Calculated properties

Si hop along Si⁰–Si²⁺–O at a rough SiO₂/Si(001) interface (entry 27, d(Si–Si) = 2.45 Å, ∠Si–O–Si = 142°) | r2SCAN (VASP, relaxed, arrangements: 3) | formation energy referenced to the atom in crystalline Si 3.18 eV | E_final − E_initial for the jump -0.815 eV